Computed values

With r2SCAN meta-GGA, we obtain for Cl in place of an interfacial Sc atom in the Al₃Sc(111)/Ru(0001) coincidence cell (one solute atom per 0.87 nm², matched at 3:13 surface cells, rotated by 16.1°, Ru strained by 2.7% and 2.7%) (remark: not checked against measurements; an idealized interface, with no sites tried inside the Ru; the conductor would break within itself first) a free-surface segregation energy from a substitutional site in bulk Al3Sc (negative if bound) (solute on the Ru fracture surface) of -3.33 eV.
With r²SCAN+rVV10, we obtain for Cl substituting for Sc at the coincidence interface of Al3Sc(111) with two sheets of graphene (one solute atom per 0.87 nm², matched at 3:16 surface cells, rotated by 30°, graphene strained by 1.8% and 1.8%) (remark: not checked against measurements; an idealized interface, with no sites tried inside the graphene) an E_seg,FS (substitutional site in bulk Al₃Sc, solute on the Al₃Sc fracture surface, negative if favourable) of -3.23 eV.
With r2SCAN meta-GGA, we obtain for Si in place of an interfacial Al atom in the Al₃Sc(111)/Ti(0001) coincidence cell (one solute atom per 0.87 nm², matched at 1:4 surface cells, rotated by 0°, Ti strained by -1.6% and -1.6%) (remark: not checked against measurements; an idealized interface, with no sites tried inside the Ti; a lower structure may exist; a lower, rearranged form isn't counted; the conductor would break within itself first) a free-surface segregation energy from a substitutional site in bulk Al3Sc (negative if bound) (solute on the Ti fracture surface) of 0.48 eV.
Calculations on Al substituting for Sc at the coincidence interface of Al3Sc(111) with N-terminated TiN(111) (one antisite atom per 0.87 nm², matched at 1:4 surface cells, rotated by 0°, TiN strained by -3.4% and -3.4%) with r2SCAN meta-GGA (remark: not checked against measurements; an idealized interface, with no sites tried inside the TiN; may not be fully relaxed; the conductor would break within itself first) yield a free-surface segregation energy from a substitutional site in bulk Al3Sc (negative if bound) (antisite atom on the TiN fracture surface) of -2.61 eV.
With r2SCAN meta-GGA, we obtain for silicon substituted for aluminum at the coincidence interface of Al₃Sc(111) and oxygen-terminated alpha-quartz SiO₂(0001) (one solute atom per 0.87 nm², matched at 3:4 surface cells, rotated by 30°, SiO2 strained by 1.7% and 1.7%) (remark: not checked against measurements; an idealized interface, with no sites tried inside the SiO2; the partner has distorted; a lower structure may exist; the conductor would break within itself first; the fracture surfaces are metastable; the bare oxygen-rich face may have a lower form) an E_seg,FS (substitutional site in bulk Al₃Sc, solute on the Al₃Sc fracture surface, negative if favourable) of -0.58 eV.